CrPdRbF6 (space group Amm2, no. 38) was studied in r2SCAN+U, where its atomic volume equals 16.0 Å³/atom.

Within PBE+U, Ac2NiCoO6 (space group R-3) is found to have an atomic volume of 12.4 Å³/atom.

Li2N3Cl (space group P2_1/m, no. 11) was studied in PBE, where its atomic volume equals 18.1 Å³/atom.

Within r2SCAN, IrNaK2F6 (space group Fm-3m, no. 225) is found to have an atomic volume of 14.7 Å³/atom.

FeMnSc2Si2 (space group Pmc2_1, no. 26) was studied in r2SCAN, where its atomic volume equals 16.0 Å³/atom.

RhMn2Ge (space group F-43m, no. 216) was studied in r2SCAN, where its atomic volume equals 14.0 Å³/atom.

AlNiSc (space group Cmcm, no. 63) was studied in r2SCAN, where its atomic volume equals 15.4 Å³/atom.

Within r2SCAN, Mn2FeO4 (space group C2/c) is found to have an atomic volume of 10.9 Å³/atom.